Simulation summary

According to r2SCAN+rVV10, Mo₃Ru₂Ni (P-6m2) has a DOS within ~0.2 eV of E_F of 0.802 states/eV per atom.
According to GGA-PBEsol, a neutral La vacancy (13-fold site) in La4Ni3Sb8 (P-4m2) (30-atom cell) has a DOS within ~0.4 eV of E_F of 0.612 states/eV per atom.
According to r2SCAN+SOC, a (11-20) slab of YScCS (P6₃mc) (8.9 Å thick film) (remark: doubtful: it includes the strain energy of another functional's geometry) has a surface energy γ of 1.6 J m⁻².
According to GGA-PBEsol, a (010) slab of Ru₂Si (Pnma) (4.0 Å thick film) has a DOS within ~0.2 eV of E_F of 0.874 states/eV per atom.
At the HISS level, the (100) surface of VO (P4/nmm) (7.0 Å film) shows a work function of 3.3 eV.
At the r²SCAN level, Ta₆Al₇ (R-3m) shows a volume of 16 A^3/atom.
According to MS0, In₅PAs₄ (I4/mmm) (remark: doubtful: it includes the strain energy of another functional's geometry) has an E_form of 0.0 eV/atom.
At the GGA-PBEsol level, Cr₂NiCN (Cmc2₁) (remark: doubtful: the cell and its end members may not have kept one structure) shows a mixing energy relative to Cr₃CN and Ni₃CN in the Cmcm structure of -21.60 meV per atom.
At the HSE level, Ca₄In₈O₁₅N (P1) shows a theoretical occupied-unoccupied gap of 1.940 eV and a largest atomic spin magnetic moment of 0.700 μ_B.
According to HSE, the (100) surface of TiCoPtGa (I-4m2) (3.9 Å film) has a theoretical bandgap of 0.0 eV.
According to AM05, a Ni substitutional on Pt (site 5 of 5) in WPt₁₂Cu₃ (P4/mmm) (doped with 4.17% nickel) has a DOS within ~0.4 eV of E_F of 0.889 states/eV per atom, a spin polarization near E_F of -2.93 %, a cell spin magnetic moment of 0.786 μ_B and a largest atomic spin magnetic moment of 0.443 μ_B.
According to vdW-DF3-opt1, a (100) slab of bismuth fluoride (Pnma) (16.3 Å thick film) has a conduction band minimum below the vacuum level of 3.2 eV.
According to r²SCAN, a (100) slab of HfNi₇As₂ (I4/mmm) (5.6 Å thick film) has an average nearest-neighbor distance ⟨d_NN⟩ of 2.358 Å, a slab thickness d between the centres of the outermost atoms of 3.956 Å and a separation of the closest pair of atoms of 2.262 Å.
At the r2SCAN-L level, a Br substitutional on S in 3R-lithium titanium disulfide (R-3m) (doped with 3.12% bromine) shows a DOS within ~0.4 eV of E_F of 0.556 states/eV per atom.
At the GGA-PBEsol level, a Ga substitutional on Ge in Y₃NiAl₃Ge₂ (P31m) (1 in every 6 substituted) shows a DOS within ~0.4 eV of E_F of 0.434 states/eV per atom.
According to rVV10, a sheet of W₂S₃Te (P2/m) (3L) has a reciprocal of the direction-averaged inverse hole effective mass of 0.700 m₀.
According to r²SCAN, the (010) surface of TiAl2 (Pmmn) (7.5 Å film) has an average nearest-neighbor distance ⟨d_NN⟩ of 2.756 Å, a slab thickness d between the centres of the outermost atoms of 5.672 Å and a separation of the closest pair of atoms of 2.741 Å.
At the r²SCAN level, AuCuSn2 (P-1) shows a DOS within ~0.4 eV of E_F of 0.344 states/eV per atom.
At the DFT-LDA level, La6SiP2S3 (C2/m) shows a DOS within ~0.4 eV of E_F of 0.316 states/eV per atom.
According to HSE, a (010) slab of bismuth(III) oxide (Pbcn) (7.8 Å thick film) has a valence band maximum below the vacuum level of 5.5 eV.
According to HSE, a (100) slab of SrAg₂GaGe (I4mm) (9.0 Å thick film) (remark: doubtful: it includes the strain energy of another functional's geometry) has a surface energy γ of 0.8 J m⁻².
According to r²SCAN, Zr₂Cu₂Zn (P4/mbm) has an a of 6.872 Å and a cell parameter along the c axis of 3.579 Å.
According to PBEsol+DMFT, Sc₃FeC₄ (Immm) has a largest paramagnetic-state d-shell local moment at long times of 0.476 μ_B, a largest instantaneous d-electron local moment of 1.793 μ_B and a mass enhancement m*/m of 1.408.
According to r2SCAN+D3(BJ), the neutral In vacancy (site 4 of 4) in In₄Al₄P₃As₅ (Cm) (32-atom cell, μ_i = μ_i(pure element)) (remark: doubtful: it includes the strain energy of another functional's geometry) has a defect formation energy of 4.3 eV.
According to r²SCAN, a (110) slab of CsCl-type OsAl (6.4 Å thick film) has a work function of 4.9 eV.
At the PET-OMat-S (machine-learned potential) level, a neutral As vacancy in Zr5Si2As (Fmmm) (32-atom cell, from the pure elements) shows a defect formation energy of 4.7 eV.
At the rVV10 level, the neutral Se vacancy in Re₂SeTe₃ (P-1) (periodic cell with 36 atoms) shows a theoretical occupied-unoccupied gap of 0.109 eV.
At the MACE-MPA-0 (machine-learned potential) level, neutral antisite Cu on the Nb sublattice (3-fold site) in Nb₂CuCS₂ (P3m1) (24-atom cell, μ_i = μ_i(pure element)) shows a defect formation energy of 3.0 eV.
According to r²SCAN, the neutral N vacancy (next to 2 Hf and 4 Ti) in HfTi₄C₂N₃ (C2/m) (periodic cell with 30 atoms) has a DOS within ~0.4 eV of E_F of 0.315 states/eV per atom.
According to vdW-DF-cx, Cu3Ru3NbIr (P3m1) (remark: doubtful: it includes the strain energy of another functional's geometry) has an E_form of 0.0 eV/atom.
According to HSE, a (010) slab of zinc molybdate (P2₁/c) (10.2 Å thick film) has a theoretical lowest direct bandgap of 5.400 eV. In experiments on bulk ZnMoO4 (wolframite, P2/c), the band gap is 3.22 eV.
At the DFT-LDA level, the (100) surface of CaMnAsH (P4/nmm) (7.6 Å film) (remark: doubtful: it includes the strain energy of another functional's geometry) shows a surface energy γ of 1.4 J m⁻².